DFT results

## monoclinic HfO2 (P21/c), In on Hf's site next to Sc on Hf's site, charge -1, spin 1/2, about C1 symmetry, nucleus: Sc with 7 O at 2.09 to 2.26 Å, part of the defect, 2.1 Å from the atom with the most spin
r²SCAN on HSE06 geometries results
remark: a lower, rearranged state exists
spin density integrated over the atom's Voronoi cell: -0.014 electrons

## 4H-silicon carbide (P6₃mc), Be substituting for Si adjacent to Ti substituting for Si, 4H polytype, charge 0, spin 1, on the hexagonal site of Si and the quasi-cubic site of Si, about Cs symmetry, nucleus: C with 1 Be at 1.79 Å and 3 Si at 1.87 to 1.88 Å, 3.16 Å from the atom with the most spin
r²SCAN on HSE06 geometries results
spin density integrated over the atom's Voronoi cell: 0.078 electrons

## zinc-blende gallium arsenide, Cr substituting for Ga, charge 0, spin 3/2, about C3v symmetry, nucleus: Ga with 4 As at 2.44 to 2.46 Å, 3.97 Å from the atom with the most spin, mean of 3 alike
HSE06 results
spin density integrated over the atom's Voronoi cell: 0.003 electrons
s-orbital spin population in the atom's PAW sphere: 0.003 electrons
p-projected spin magnetization within the atom's PAW sphere: -0.003 electrons

## hexagonal lanthanum oxide (P3̄m1), N substituting for O adjacent to Y substituting for La, charge 0, spin 1/2, on the O site with 6 La at a mean 2.73 Å, about Cs symmetry, nucleus: La with 6 O at 2.36 to 2.76 Å and 1 N at 2.77 Å, 2.77 Å from the atom with the most spin, mean of 2 alike
DD-PBE0 on HSE06 geometries results
spin density integrated over the atom's Voronoi cell: 0.009 electrons